Formula, Symmetry, System, Theory, Remark, Result
sapphire (Al2O3), -, "substitutional P impurity at the Al site, charge -4, atom: P with 2 O at 1.81 to 2.05 Å and 2 Al at 2.23 to 2.27 Å, part of the defect", PBEsol ΔSCF on r2SCAN geometries, "such values missed their lab check, which had only other elements", core-level P 2p binding-energy shift (relative to P on Al's site at charge +2) -10.33 eV
beta-Ga2O3, -, "substitutional C impurity at the O site, charge +1, spin 1/2, on the O site with 3 Ga at a mean 1.87 Å, about Cs symmetry, nucleus: O with 4 Ga at 1.83 to 2.10 Å, 2.72 Å from the atom with the most spin, mean of 2 alike", r2SCAN on HSE06 geometries, this charge is never the stable one; in a test radical the isotropic part was over 25% off the all-electron value, isotropic ¹⁷O hyperfine coupling a -14.7 MHz; axial ¹⁷O hyperfine coupling b (A∥ = a + 2b) -7.88 MHz
AlN(0001) with 0.75 ML NH2 + 0.25 ML NH3 on the surface Al atoms, -, "reaction N-H* + Ru(chd)(CO)3 → N-Ru(CO)3(chd·H)* (with further changes of bonds; Ru(chd)(CO)3 = tricarbonyl(1,3-cyclohexadiene)ruthenium), 1.00 nm² supercell, gas pressure 10 Pa", transition-state theory on rev-vdW-DF2//r2SCAN+rVV10, "this method missed its lab check on sticking probabilities; includes a surface proton's move; other bonds change too; the polar slab has an unscreened field; the product can fall back, so it assumes a further step that takes 1 s; with estimated vibrations", "log10 of the net rate per site in s⁻¹, ignoring competing reactions (150 °C) -31.5; log10 of the net rate per site in s⁻¹, ignoring competing reactions (250 °C) -28.0; log10 of the net rate per site in s⁻¹, ignoring competing reactions (350 °C) -25.7; log10 of the net rate per site in s⁻¹, ignoring competing reactions (450 °C) -23.9"
HCl adsorbed on the Si-terminated (10-11) surface of hexagonal MoSi2, -, -, r2SCAN+rVV10//rev-vdW-DF2, "the same calculation in rev-vdW-DF2 missed its lab check on binding energies; some starts fell apart, so it may be short-lived", harmonic free energy of adsorption at 10 Pa (200 °C) 0.69 eV; harmonic free energy of adsorption at 10 Pa (300 °C) 0.88 eV; harmonic free energy of adsorption at 10 Pa (400 °C) 1.07 eV
MgO(100) (clean surface), -, "surface O atom (bonded to 4 Mg, and to W of the adsorbate; 0.5 Å above the adsorbate-free surface's top heavy atom) beside intact adsorbed WF6, surface coverage 0.71 nm⁻²", r2SCAN ΔSCF on r2SCAN+rVV10 geometries, "its lab check passed, but had no case like this; a bond of the surface opens; less sure, as electrons probably drifted into a level that the hole pulls down", "core-level O 1s binding energy (from the vacuum level of the adsorbate-free surface, calibrated to one measured line) 535.59 eV; core-level O 1s binding-energy shift (relative to the substrate's own line) 1.72 eV; final-state (screening) part of the O 1s shift (relative to the substrate's own line) -0.38 eV"
dissociative electron capture by gaseous GeHFCl2 to give GeHFCl⁻ and atomic chlorine, -, -, r2SCAN-D4//ωB97X-D3(BJ), not checked against measurements, thermochemical threshold energy at 0 K 1.25 eV
Ta2N, P-31m, "Ru migration by the vacancy mechanism, on Ta's site, paired with a vacancy of Ta", PBEsol on r2SCAN geometries, not checked against measurements; activation energies built on it missed their lab check, migration barrier (within the (001) plane) 3.41 eV; upper bound on the migration barrier (in all three dimensions) 3.68 eV; top of the highest hop in which the guest moves (above the lowest guest-vacancy pair) 3.06 eV
isolated neutral Fe–Sb atom pair, -, "unrestricted formalism, lowest electronic state obtained", scalar-relativistic r2SCAN, -, net number of unpaired spins (1.3 Å apart) 3; net number of unpaired spins (1.4 Å apart) 3; net number of unpaired spins (1.5 Å apart) 1; net number of unpaired spins (2 Å apart) 5; net number of unpaired spins (2.2 Å apart) 5
OH-terminated α-cristobalite SiO2(101) bearing 4.9 single Si–OH groups per square nanometer, -, "N atom (in a molecule with no bond to the surface; bonded to 2 C; accepting an H bond from O) of intact adsorbed pyridine, surface coverage 0.61 nm⁻²", PBEsol ΔSCF on r2SCAN+rVV10 geometries, not checked against measurements, core-level N 1s binding-energy shift (relative to N bonded to 2 C in gaseous pyridine) 0.44 eV
CH3N(a) → CH2N(a) + H(a) on the Ru(0001) facet, -, -, harmonic transition-state theory on r2SCAN+rVV10//rev-vdW-DF2, the same calculation in rev-vdW-DF2 missed its lab check on barriers, "log10 of the forward rate constant in s⁻¹ (200 °C) 7.2; log10 of the forward rate constant in s⁻¹ (300 °C) 8.2; log10 of the forward rate constant in s⁻¹ (400 °C) 8.9; log10 of the backward rate constant in s⁻¹ (300 °C, per site at unit coverages) 6.4"
amorphous HfO2 with 6.7 OH per nm², -, "methoxo(methyl)bis(methylcyclopentadienyl)hafnium adsorbed on a full inhibitor layer of butylphosphonic acid (bound by BuPO3H2 + OH* → PC4H10O3* + H2O; 3.3 per nm²), 1.19 nm² cell", transition-state theory on HSE06-D3(BJ)//r2SCAN+rVV10, not checked against measurements; one patch of a glass that a learned potential made; with estimated vibrations, Arrhenius activation energy of molecular desorption (250 °C) 0.81 eV; log10 of the rate constant of molecular desorption in s⁻¹ (150 °C) 9.0; log10 of the rate constant of molecular desorption in s⁻¹ (250 °C) 10.9; log10 of the rate constant of molecular desorption in s⁻¹ (350 °C) 12.2
InGaZnO4 with an amorphous structure, -, "In atom (with a share of the trapped electrons; neighbours O at 2.13, 2.20, 2.29 and 2.33 Å; nearest metal Zn at 2.66 Å; 1.62 Å from the defect) at an O vacancy (charge 0; the missing O was bonded to 1 In, 2 Ga and 1 Zn; nearest metals In at 1.6 Å, Zn at 2.0 Å, Ga at 2.3 Å, Ga at 2.5 Å and Ga at 2.8 Å)", r2SCAN ΔSCF, not checked against measurements; a learned potential made the glass, core-level In 3d binding-energy shift (relative to its element's mean in the defect-free film) -0.59 eV